Simulation summary

* Al₂O₃ film on the In-terminated InP(001) substrate, O atom (bonded to 4 Al at 1.77 to 2.28 Å; 4.8 Å into the amorphous Al2O3 from the interface) in a stack: HSE06 ΔSCF (remark: atoms' shifts narrowly missed their lab check; one small model of the interface) core-level O 1s binding-energy shift (relative to the mean line inside the amorphous Al2O3) -0.36 eV
* bare, unpassivated NiSi(010) (space group No. 62, Pnma setting, b shortest), O atom (bonded to H and C, and to Ni of the surface) of intact adsorbed HCOOH, θ = 0.89 nm⁻²: PBEsol ΔSCF on r2SCAN+rVV10 geometries (remark: not checked against measurements; the thin slab distorts; the surface is metastable, as it has a lower form) core-level O 1s binding-energy shift (relative to O bonded to H and C in gaseous HCOOH, after adding the adsorbate-free surface's work function) -3.11 eV
* a-InGaZnO₄ cooled at a rate of 270 × 10¹² K/s, O atom (of a hydroxyl; neighbours Ga at 1.87 Å (which has 4 O), In at 2.14 Å (6 O); H at 1.022 Å; 1.02 Å from the defect) at interstitial H (charge +1; as a hydroxyl; nearest metals Ga at 2.3 Å, Zn at 2.5 Å, Zn at 2.7 Å, In at 2.8 Å and In at 3.5 Å): HSE06 ΔSCF on r2SCAN geometries (remark: a learned potential made the glass; includes a lasting rearrangement of the glass; without the cell's charged background, about 0.2 eV higher per unit of positive charge) core-level O 1s binding-energy shift (relative to its element's mean in the defect-free film) 0.92 eV
* amorphous indium zinc oxide with an atomic In:Zn ratio of 1:1, O atom (neighbours Zn at 2.03 Å (which has 4 O), Zn at 2.07 Å (4 O), In at 2.10 Å (5 O), In at 2.18 Å (6 O); 2.52 Å from the defect) at an O vacancy holding one H (charge -1; as H on metal; the missing O was bonded to 2 In and 1 Zn; nearest metals In at 1.9 Å, Zn at 2.1 Å, In at 2.2 Å, In at 3.2 Å and Zn at 3.6 Å): r2SCAN ΔSCF (remark: not checked against measurements; a learned potential made the glass; the structure isn't a minimum in HSE06; it may ionize in a larger cell; metals trap two of the electrons, and in HSE06 such forms are almost never as stable as charge +1; without the cell's charged background, about 0.2 eV higher per unit of positive charge) core-level O 1s binding-energy shift (relative to its element's mean in the defect-free film) -0.08 eV
* quartz (SiO₂) in No. 154, defect pair of Sn incorporated on the Si sublattice and C incorporated on the Si sublattice, charge 0, atom: O with 1 C at 1.39 Å and 1 Sn at 1.95 Å, 1.4 Å from the defect: r2SCAN ΔSCF (remark: such values missed their lab check) core-level O 1s binding-energy shift (relative to the perfect crystal) -0.01 eV, initial-state part of the O 1s shift (relative to the perfect crystal) 0.67 eV, final-state (screening) part of the O 1s shift (relative to the perfect crystal) -0.68 eV
* amorphous indium gallium oxide with an atomic In:Ga ratio of 1:2, O atom (neighbours Ga at 1.87 Å (which has 3 O), Ga at 1.95 Å (5 O), In at 2.12 Å (5 O); 2.69 Å from the defect) at interstitial H (charge -1; as H on metal; nearest metals Ga at 1.5 Å, In at 3.0 Å, In at 3.0 Å, Ga at 3.1 Å and Ga at 3.2 Å): HSE06 ΔSCF on r2SCAN geometries (remark: not checked against measurements; a learned potential made the glass; usually not the lowest form at this charge; without the cell's charged background, about 0.2 eV higher per unit of positive charge) core-level O 1s binding-energy shift (relative to its element's mean in the defect-free film) -0.01 eV
* a-In–Ga–Zn–O with cation ratio In:Ga:Zn = 1:3:6, O atom (neighbours Ga at 1.84 Å (which has 4 O), Ga at 1.88 Å (4 O), Zn at 1.98 Å (4 O); 3.63 Å from the defect) at an O vacancy (charge 0; the missing O was bonded to 2 Ga and 1 Zn; nearest metals Ga at 1.3 Å, Ga at 1.3 Å, Zn at 3.0 Å, Zn at 3.0 Å and Zn at 3.5 Å): LAK ΔSCF on r2SCAN geometries (remark: not checked against measurements; a learned potential made the glass; includes a lasting rearrangement of the glass) core-level O 1s binding-energy shift (relative to its element's mean in the defect-free film) 0.03 eV
* a-HfO₂ on a-InGa₃Zn₂O₈, O atom (bonded to 1 N at 1.49 Å, 1 Ga at 1.91 Å and 1 Zn at 2.19 Å; bonded to the added N; 6.0 Å into the amorphous InGa3Zn2O8 from the interface) at an O vacancy with added N (charge +1; 6.7 Å into the amorphous InGa3Zn2O8 from the interface) in a stack: PBEsol ΔSCF on HSE06 geometries (remark: atoms' shifts narrowly missed their lab check; one small model of the interface; includes a wider rearrangement of the stack) core-level O 1s binding-energy shift (relative to the mean line inside the amorphous InGa3Zn2O8 without the defect) 1.98 eV, initial-state part of the O 1s shift (relative to the mean line inside the amorphous InGa3Zn2O8 without the defect) 1.94 eV, final-state (screening) part of the O 1s shift (relative to the mean line inside the amorphous InGa3Zn2O8 without the defect) 0.04 eV